At the rev-vdW-DF2 level, Zr(N(CH3)2) adsorbed on Al-terminated D023-ZrAl3(110) shows a nearest surface Al distance from adsorbate Zr of 2.80 Å, an intramolecular Zr–N bond length of the adsorbed species of 2.03 Å, a d_max(C-N) within the adsorbate of 1.45 Å and an intramolecular Zr–C bond length of the adsorbed species of 2.73 Å.